- Ca2Ge3Pt6 (P-62m): r2SCAN meta-GGA average atomic basin volume of calcium from Bader analysis 12.8 Å³, average atomic basin volume of platinum from Bader analysis 21.7 Å³, average atomic basin volume of germanium from Bader analysis 15.3 Å³
- GaMg2Ni3 (P63/mmc): r2SCAN meta-GGA small-sphere absorption in water over the 400–700 nm range 21 μm²/μm³, small-sphere absorption in water over the 700–1350 nm range 4.3 μm²/μm³
- Cl4CrNa (C2/c): r2SCAN+U+rVV10 principal component of the electric field gradient at the sodium site -0.72 ×10²¹ V/m², EFG asymmetry parameter η at the Na site 0.57, magnitude of e²qQ/h at the Na site 1.81 MHz, highest Na NQR frequency 0.951 MHz, principal component of the electric field gradient at the chromium site 1.32 ×10²¹ V/m², EFG asymmetry parameter η at the Cr site 0.02
- Cu2O9Ra4Sc2 (Fmmm): r2SCAN meta-GGA energy above the convex hull 0.0 meV atom⁻¹, crystal binding energy relative to isolated atoms 5.39 eV per atom, mass per unit volume 7.41 g cm⁻³, formation energy with SOC -2.612 eV per atom
- BiNp2O9Rb3 (P-3m1): r2SCAN meta-GGA in-plane electron effective mass m*ab 3.5 m₀, effective electron mass in the c direction 5.0 m₀
- Ga3Pt2Sc3 (P-62m): r2SCAN meta-GGA average atomic basin volume of scandium from Bader analysis 10.7 Å³, average atomic basin volume of platinum from Bader analysis 25.0 Å³, average atomic basin volume of gallium from Bader analysis 21.2 Å³
- C2H2KN9 (P21/c): r2SCAN+rVV10 shifted to the HSE06 gap direct-transition absorption onset at α = 1 × 10⁴ cm⁻¹ 4.90 eV, computed absorption onset energy minus bandgap 0.03 eV, direct-transition absorption onset at α = 10 × 10⁴ cm⁻¹ 4.90 eV, α at 589 nm (direct transitions only) 0.00 per μm, maximum theoretical PV efficiency for a 0.5-micrometer-thick absorber (direct absorption only) 0.0 %
- BiGe2LiO6 (C2/c): HSE06 hybrid DFT computed minimum vertical gap between the valence and conduction bands 4.26 eV, computed energy gap including spin-orbit interaction 3.72 eV, computed lowest direct energy gap with spin–orbit effects 3.88 eV